Task: estimate the PET-OMat-S (machine-learned potential) result for Ga10AlInSb8As4 [P1].
Answer: longitudinal speed of sound in a polycrystal 4.087 km/s, transverse speed of sound in a polycrystal 2.383 km/s and elastic Debye temperature 258.1 K

Task: estimate the HSE result for Sb_Co in trigonal Co2AlSi2 [P-3m1, trigonal] (1 in every 12 substituted).
Answer: substitution energy 4.50 eV

Q: What does HISS give for Se_Ag^× (site 1 of 2) in orthorhombic MgAg2TeSe4 [Imma, orthorhombic] (supercell of 32 atoms) (remark: doubtful)?
A: The density of states within about 0.4 eV of the Fermi level is 0.114 states/eV per atom.

Task: estimate the HSE result for P substituting for Se in MgZn2SSe2 [I-4m2] (1 in 10).
Answer: lattice constant a 3.985 Å, lattice constant c 17.33 Å, mean distance from the doped site to its 4 nearest neighbours 2.464 Å and change in volume per atom -0.453 %

Q: What does LDA give for V_In^× (site 5 of 6) in monoclinic ScIn6GaN8 [Pm, monoclinic] (supercell of 32 atoms)?
A: The net spin moment of the cell is 3 μB and the largest spin moment on one atom is 0.788 μB.

Q: What does r²SCAN+SOC give for a neutral Zn vacancy in LaAgCuZn3 [P-6m2] (36-atom cell, from the pure elements) (remark: doubtful: it includes the strain energy of another functional's geometry)?
A: The formation energy is 1.30 eV.

Q: What does PET-OMat-S+D3(BJ) (machine-learned potential) give for K substituting for La in LaCu4In [F-43m] (1 in 4)?
A: The substitution energy is 2.33 eV.

Task: estimate the r²SCAN result for monoclinic Ca3Ir2Si4 [C2/m, monoclinic].
Answer: lattice constant a 11.07 Å, lattice constant b 4.143 Å and lattice constant c 8.017 Å

Task: estimate the GGA-PBEsol result for In substituting for Zn in Ag2ZnSiS4 [Pc] (1 in 4) (remark: doubtful: the moment doesn't fit the electron count, so bands are partly filled on this k-mesh).
Answer: net spin moment of the cell 0.792 μB and largest spin moment on one atom 0.158 μB

Q: What does LAK give for Ta_Ge in monoclinic Ge2N2O [Cm, monoclinic] (1 in every 12 substituted) (remark: doubtful: it includes the strain energy of another functional's geometry)?
A: The substitution energy is -1.21 eV.

Q: What does HSE give for Zr substituting for Hf (15-fold site) in Hf2TiPd4As4 [P1] (1 in 6)?
A: The theoretical gap between filled and empty levels is 0.000 eV.

Task: estimate the r²SCAN result for Co_Mn^× in tetragonal MnCo2Ga3 [P4/mmm, tetragonal] (supercell of 24 atoms) (remark: doubtful).
Answer: mean outward shift of the defect site's first shell of neighbours -0.006 Å and largest shift of a host atom 0.024 Å

Q: What does HSE give for a (11-20)-oriented rhombohedral In4GaAsSb4 surface [R3m, rhombohedral] (d_slab = 6.7 Å)?
A: The ionization energy is 5.00 eV.

Q: What does HSE give for Zn2Al3GaSe8 [R-3m]?
A: The volume is 21.4 Å³/atom.

Q: What does r²SCAN give for V_Sn^× (site 1 of 2) in monoclinic Cd3ZnSn2O8 [Pm, monoclinic] (supercell of 28 atoms)?
A: The mean outward shift of the defect site's first shell of neighbours is 0.238 Å and the largest shift of a host atom is 0.358 Å.

Q: What does optPBE-vdW give for a (11-20)-oriented rhombohedral Sc4RhInGa2 surface [R-3m, rhombohedral] (d_slab = 7.1 Å)?
A: The density of states within about 0.2 eV of the Fermi level is 0.892 states/eV per atom.